Computed values

pyrite-type palladium dinitride was studied in r2SCAN+D3(BJ), where its theoretical energy of the lowest unoccupied state relative to the highest occupied state equals 0.067 eV.
Within HSE06, an As substitutional on S in Hg3SSeTe (Imm2, No. 44) (site fraction 1/5) is found to have a theoretical energy of the lowest unoccupied state relative to the highest occupied state of 0.000 eV.
AgInSSe (I212121, No. 24) was studied in LDA, where its theoretical energy of the lowest unoccupied state relative to the highest occupied state equals 0.037 eV.
An isolated sheet of zinc molybdenum fluoride (ZnMoF6) was studied in HISS, where its theoretical energy of the lowest unoccupied state relative to the highest occupied state equals 3.503 eV and its max. atomic spin moment m_s equals 1.302 μB.
Within r2SCAN, a N substitutional on C (site 2 of 2) in Si8C7Ge (F-43m, No. 216) (site fraction 1/28) is found to have a theoretical energy of the lowest unoccupied state relative to the highest occupied state of 0.000 eV.
Within BEEF-vdW, an Au substitutional on Zn (site 2 of 2) in zinc tantalum oxide (Zn3Ta2O8) (C2/c, No. 15) (site fraction 1/6) is found to have a theoretical energy of the lowest unoccupied state relative to the highest occupied state of 0.333 eV.
Within PBEsol, chalcopyrite silver indium ditelluride is found to have a theoretical energy of the lowest unoccupied state relative to the highest occupied state of 0.062 eV.
Within HSEsol, a Cl substitutional on S (3-fold site) in a sheet of ZrS3 (zirconium trisulphide) (8.33% Cl doping) is found to have a theoretical energy of the lowest unoccupied state relative to the highest occupied state of 0.000 eV.